Calculated properties

[rev-vdW-DF2] otherwise H-passivated Si(001)-(2×1) surface, band of the antisymmetric Si-C stretch of C bonded to four Si (mixed with the rock of SiH3 bonded to C; the higher in wavenumber of 2 such; 2 modes per cell) at the reacting site after the step Si2H6(g) → SiH3* + SiH3* (at the two atoms of one dimer (bare Si and bare C)), 2.4 nm² surface cell (remark: not checked against measurements; the product may have lower forms): infrared intensity (per cell, field normal to the surface) = 7.5 km/mol
[PBEsol on HSE06 geometries] HfZrO4 [Pc], Sc on Hf's site next to Ti on Hf's site, polar orthorhombic phase, Hf and Zr in alternate (001) planes, charge 0, spin 1/2, about C1 symmetry, nucleus: Sc with 7 O at 2.10 to 2.32 Å, part of the defect, 2.16 Å from the atom with the most spin (remark: not checked against measurements; a lower, rearranged state exists; the sign means little, as η is near 1): quadrupole coupling eQVzz/h of ⁴⁵Sc = -9.92 MHz
[DFT-PBEsol] polar o-ZrO₂ co-doped on the cation sublattice with Mg (6.25%) and Nb (12.5%), 0 GPa, one Zr₂₆Nb₄Mg₂O₆₄ quasirandom supercell, spatially uniform +P to −P switching, tetragonal pathway (remark: the same calculation in r2SCAN+rVV10 missed its lab check; real films switch at far lower fields): intrinsic coercive field from the path's steepest slope (forward) = 7.3 MV/cm, intrinsic coercive field from the path's steepest slope (backward) = 9.6 MV/cm
[TASK on r2SCAN geometries] orthorhombic MgZnO₂ (Pmc2₁) doped with W at 3.12% of the Mg sites, i.e. 6.6×10²⁰ W per cm³, chemically ordered alloy, neutral supercell dopants, host r2SCAN lattice constants, m site symmetry, SOC neglected (remark: the same calculation in HSE06 missed its lab check; another form is close in energy, and other methods may prefer it): calculated change in the band gap (undoped host with as many electrons in jellium) = -0.048 eV, rise of the absorption edge (undoped host with as many electrons in jellium) = 0.652 eV, optical effective mass (undoped host with as many electrons in jellium) = 0.456 m_e, unscreened plasma energy (undoped host with as many electrons in jellium) = 1.41 eV
[RPBE//rev-vdW-DF2] the reaction SiH2N(C(CH3)(NCH3))(CH3)* → Me-amd* + SiH2* on Ni/Si-terminated NiSi(010) (axes b < a < c), Me-amd: N,N'-dimethylacetamidinate (remark: not checked against measurements): reaction energy (each species adsorbed separately) = -1.07 eV
[DFT (r2SCAN)] amorphous InGaZnO₄, O atom (bonded to 2 In and 1 Ga; 3.94 Å from the defect) at interstitial H (charge +1; as a hydroxyl; nearest metals Ga at 2.3 Å, In at 2.5 Å, Zn at 2.5 Å, In at 2.8 Å and In at 3.4 Å) (remark: not checked against measurements; a learned potential made the glass; includes a lasting rearrangement of the glass; without the cell's charged background, about 0.2 eV higher per unit of positive charge; with the core hole its sign may differ): initial-state O 1s binding-energy shift (relative to its element's mean in the defect-free film) = -0.12 eV, initial-state O 1s binding-energy shift (relative to the same atom without the defect) = 0.04 eV
[rev-vdW-DF2] (101) facet of SiO₂ (α-cristobalite) terminated by NH₂ at an areal density of 4.9 nm⁻², band of the Hf-N stretch of N bonded to two C and Hf (mixed with the rock of CH3 bonded to C; rock of CH3 bonded to N; the higher in wavenumber of 2 such; 2 modes per cell) at the reacting site after the step N-H* + Hf(NEtMe)4 → N-Hf(NEtMe)3* + HNEtMe, 1.6 nm² surface cell (remark: such values missed their lab check in r2SCAN+rVV10; one of several forms of this termination; the product may have lower forms): harmonic wavenumber (intensity-weighted mean) = 553 cm-1
[DFT (r2SCAN)] amorphous In-Ga oxide (In:Ga = 1:1), O atom (bonded to 2 In and 1 Ga; 2.97 Å from the defect) (the higher in coupling of 2 such) at an O vacancy (charge +2; the missing O was bonded to 1 In and 2 Ga; nearest metals Ga at 1.7 Å, Ga at 1.8 Å, In at 2.1 Å, Ga at 2.9 Å and Ga at 3.2 Å) (remark: such values missed their lab check; a learned potential made the glass; includes a lasting rearrangement of the glass): quadrupole coupling C_Q of ¹⁷O = 5.92 MHz, field-gradient asymmetry η = 0.28
[DD-PBE0 on HSE06 geometries] zircon-type hafnium silicate, scandium substitutional on hafnium (Sc_Hf), charge +1, spin 1, about C1 symmetry, nucleus: Sc with 8 O at 2.05 to 2.77 Å, part of the defect, 2.29 Å from the atom with the most spin (remark: a lower, rearranged state exists): net spin on the atom (in its Voronoi cell) = -0.007 electrons
[hybrid DFT (HSE06)] ZB indium phosphide, sulfur-hydrogen pair (S_P–Hᵢ), charge-state-specific ground-state geometry: relaxation volume (charge 0) = 6.1 Å³, slope of the formation energy with tensile biaxial strain in the (001) plane (charge 0) = -24 meV/%, slope of the formation energy with tensile strain under uniaxial stress along [110] (charge 0, minimum over orientations) = -16 meV/%, slope of the formation energy with tensile strain under uniaxial stress along [110] (charge 0, maximum over orientations) = -8 meV/%
[harmonic transition-state theory on optB88-vdW//rev-vdW-DF2] SiH₂I₂(ad) → SiH₂I(ad) + I(ad) on Co/Si-terminated CoSi(100) precovered with CH₂CHCH₂ at 3.4 × 10¹⁴ cm⁻², supercell area of 1.17 nm² (remark: the same calculation in rev-vdW-DF2 missed its lab check on clean surfaces' barriers; the layer rearranges into a higher form than its reference, and a lower one may exist; the barrier may be too high, as the path starts above the reactants' lowest state): log10 of the backward rate constant in s⁻¹ (300 °C, per site at unit coverages) = -1.2
[LC-ωPBE-D3(BJ)/SMD//B3LYP-D4] H₃O⁺-assisted cleavage of the Ge–O bond by HF in water for the GeH(SiH₃)₂-OH cluster model of SiGe, 3 extra explicit H2O, [preassociated etchant] = 1 M, associative mechanism (remark: this method missed its lab check; the change with temperature is unreliable; rough, as its top isn't a saddle): log10 of the Eyring rate per bond in s⁻¹ (80 °C, 1 mol/L of preassociated etchant) = 9.4
[DFT-PBEsol] zinc blende AlN with Ga on 12.5% of the cation sites and Gd on 12.5% of the cation sites, stress-free, one quasi-random Al36Ga6Gd6N48 cell (remark: not checked against measurements): lattice constant a = 4.503 Å
[HSE06 on r2SCAN geometries] a-In-Ga-O (cation ratio In:Ga = 1:5), In atom (with a share of the trapped electrons; neighbours O at 2.11, 2.18, 2.22 and 2.47 Å; nearest metal Ga at 2.68 Å; 3.66 Å from the defect) at interstitial H (charge -1; as a hydroxyl; nearest metals Ga at 2.2 Å, Ga at 2.3 Å, Ga at 2.3 Å, Ga at 2.6 Å and Ga at 2.7 Å) (remark: such values missed their lab check, which had only other elements; a learned potential made the glass; metals trap two of the electrons, and in HSE06 such forms are almost never as stable as charge +1; includes a lasting rearrangement of the glass): quadrupole coupling C_Q of ¹¹⁵In = -295 MHz, field-gradient asymmetry η = 0.60
[optB86b-vdW on r2SCAN geometries] N₆Ta₅ [No. 193], ruthenium in an interstitial position (Ruᵢ) (remark: not checked against measurements): solution energy (against bulk Ru) = 4.07 eV
[ωB97X-D3(BJ)] saddle point for the gas-phase InHF₂ + H₂ → InH₂F + HF protonolysis reaction, singlet pathway: In-F distance (breaking bond) = 2.16 Å, In-F Mayer bond order (breaking bond) = 0.43, H-H distance (breaking bond) = 1.01 Å, H-H Mayer bond order (breaking bond) = 0.46, In-H distance (forming bond) = 1.96 Å, In-H Mayer bond order (forming bond) = 0.47
[HISS] wurtzite AlN [P63mc], interstitial Al, net spin 1 μB at charge +2 and 0 μB at charge +1 (remark: one charge is never the lowest (negative U); such values missed their lab check): relaxation energy (charge +2, from the geometry of charge +1) = 1.39 eV, Huang Rhys factor (charge +2, from the geometry of charge +1) = 39, effective phonon energy (charge +2, along the +2/+1 configuration coordinate) = 32 meV, relaxation energy (charge +1, from the geometry of charge +2) = 1.38 eV, Huang Rhys factor (charge +1, from the geometry of charge +2) = 39, effective phonon energy (charge +1, along the +2/+1 configuration coordinate) = 32 meV
[rev-vdW-DF2] elementary step CH₃CH₂OH* → CH₃CHOH* + H* on CO-covered Ru(0001) with 9.8 preadsorbed CO per nm², supercell area of 1.02 nm² (remark: this method missed its lab check on clean surfaces' barriers; the barrier may be too high, as the path starts above the reactants' lowest state; any barrier to entering the layer is left out): energy of the transition state relative to the gas-phase reactant = 0.26 eV
[ωB97X-D3(BJ)] reactant complex of the gas-phase addition Mo((CH3)3CN)2Cl2 + BH3 → MoH(BH2NC(CH3)3)((CH3)3CN)Cl2, spin multiplicity 1: B-H distance (bond that the reaction breaks) = 1.29 Å, B-H Mayer bond order (bond that the reaction breaks) = 0.58, Mo-H distance (bond that the reaction forms) = 1.85 Å, Mo-H Mayer bond order (bond that the reaction forms) = 0.29, B-N distance (bond that the reaction forms) = 3.41 Å, B-N Mayer bond order (bond that the reaction forms) = 0.00
[DD-PBE0 on HSE06 geometries] monoclinic hafnium oxide [No. 14], aluminum-copper pair (Al_Hf–Cuᵢ), charge +3, spin 1/2, about C1 symmetry, nucleus: Al with 6 O at 1.85 to 2.18 Å and 1 Cu at 2.53 Å, part of the defect, 2.96 Å from the atom with the most spin (remark: the isotropic part lacks core polarization): isotropic ²⁷Al hyperfine coupling a = -0.79 MHz, axial ²⁷Al hyperfine coupling b (A∥ = a + 2b) = 0.54 MHz
[HSE06 on r2SCAN geometries] a-Ga-Zn-O (cation ratio Ga:Zn = 1:5), O atom (bonded to 4 Zn at 1.96 to 2.00 Å) (the higher in coupling of 2 such), non-defective cell, melt-quench realization 4 (remark: such values missed their lab check; a learned potential made the glass; the sign means little, as η is near 1): quadrupole coupling C_Q of ¹⁷O = -1.64 MHz
[RPBE ΔSCF on r2SCAN+rVV10 geometries] bare Cu(111), Cl atom (in ClO2W; bonded to W) of reacted WO2Cl2 (split into ClO2W (on Cu) and Cl (on Cu)), coverage 1.14 per nm² (remark: its lab check passed, but had no case like this; other products may be lower): core-level Cl 2p3/2 binding energy (from the Fermi level, calibrated to one measured line) = 199.02 eV
[r2SCAN+rVV10//rev-vdW-DF2] CH₂C(ads) → CHC(ads) + H(ads) on the Rh(100) surface (remark: the same calculation in rev-vdW-DF2 missed its lab check): activation barrier from the adsorbed reactant = 0.45 eV
[hybrid DFT (HSE06)] a Ga dangling bond (backed by three N) near the interface of SiO2 on the polar faces of Al0.25Ga0.75N, 0.6 Å into the Al0.25Ga0.75N from interface 1, the metal face, (0001), of Al0.25Ga0.75N against SiO2, total charge 0, reaction: among the atoms of Ga• + HF, a step that breaks F-H and forms Al-F and O-H (remark: one path at one site in one model; an end point may not be fully relaxed; the path dips below its end; not checked against measurements): energy of the final state relative to the neutral dangling bond alone and HF in the gas = -1.46 eV